At the r2SCAN+rVV10 level, C18H15ClN2O2 [P-1] shows an electron m* at 12° relative to the c axis of 4.4 m0 and a conduction-band effective mass 15° off the ac-plane normal of 12 m0.

According to r2SCAN, Hf2TaFe3 [P4/mmm, #123] has an average Bader volume of Hf of 13.9 Å3, an average Bader volume of Ta of 14.9 Å3 and an average Bader volume of Fe of 15.9 Å3.

At the r2SCAN level, ZnPtF5 [C2/c, #15] shows a d_NN(Zn–F) of 1.95 Å and a d_NN(Pt–F) of 1.97 Å.

At the r2SCAN level, HfTi2 [Cmcm, #63] shows a CIELAB lightness L* of 81, a redness (a*) of 2, a CIELAB b* (+ yellow, − blue) of 1 and a colour coordinate C* (CIELAB) of 2.

According to r2SCAN, KPtF6 [R-3] has a magnetic polarization J of 0.10 T and a spin polarization at the Fermi level of -100 %.

According to HSE06, Tb2CBrCl [P3m1, #156] (remark: 4f levels left out) has a calculated min. direct gap of 1.48 eV.

According to r2SCAN+rVV10, Cs3AuH4 [Imm2] has an E_f of -0.25 eV/atom.

According to r2SCAN, Ag9GaS6 [P1] has an average Bader volume of Ag of 18.8 Å3, an average Bader volume of Ga of 11.9 Å3 and an average Bader volume of S of 22.3 Å3.

At the r2SCAN level, AlB2-type scandium diboride [P6/mmm, #191] shows a magnitude of the B quadrupole coupling constant of 0.507 MHz and a frequency of the uppermost B NQR line of 0.253 MHz.

At the r2SCAN level, LaCeGeSi [Amm2, #38] shows a Si–Si nearest-neighbor distance of 2.46 Å, a Ge–Ge nearest-neighbor distance of 2.59 Å, a d_NN(Ce–Si) of 3.08 Å, a d_NN(La–Ge) of 3.13 Å, a d_NN(Ce–Ge) of 3.14 Å and a d_NN(La–Si) of 3.17 Å.

At the r2SCAN level, SrPdGaSn [R3m, #160] shows a number of 5s electrons per tin atom in filled states of 1.5, a barycentre of the filled part of the Sn 5s band referenced to the Fermi energy of -7.11 eV, a number of 5p electrons per tin atom in filled states of 2.9 and a barycentre of the filled part of the Sn 5p band referenced to the Fermi energy of -2.42 eV.

According to r2SCAN, Y8Al3Ge9 [C2/m, #12] has a density of states at the Fermi level of 0.43 per eV per atom.